First-principles data

Q: What does hybrid DFT (HSE06) give for the nitrogen–aluminum complex (N_O–Al_Zr) in monoclinic ZrO₂ (No. 14) (charge -1, spin 1/2, on the O site with 3 Zr at a mean 2.09 Å, about C1 symmetry, nucleus: Zr with 6 O at 2.05 to 2.31 Å and 1 N at 2.22 Å, 2.22 Å from the atom with the most spin) (remark: this charge is never the stable one; the isotropic part is numerically unsure by about 3 MHz; the isotropic part lacks core polarization)?
A: The principal ⁹¹Zr hyperfine value (smallest in size) is 12.7 MHz, the principal ⁹¹Zr hyperfine value (middle in size) is 14.0 MHz and the principal ⁹¹Zr hyperfine value (largest in size) is 15.1 MHz.

Q: What does hybrid DFT (HSE06) give for the tungsten–silicon complex (W_Hf–Si_Hf) in ordered Hf₀.₅Zr₀.₅O₂ (No. 7) (polar orthorhombic phase, Hf and Zr in alternate (001) planes, charge +1, spin 1/2, about C1 symmetry, nucleus: Zr with 7 O at 2.05 to 2.26 Å, 3.38 Å from the atom with the most spin) (remark: hardly checked against measurements for such a metal; the isotropic part is numerically unsure by about 3 MHz; the isotropic part lacks core polarization)?
A: The principal ⁹¹Zr hyperfine value (smallest in size) is -17.7 MHz, the principal ⁹¹Zr hyperfine value (middle in size) is -19.2 MHz and the principal ⁹¹Zr hyperfine value (largest in size) is -20.5 MHz.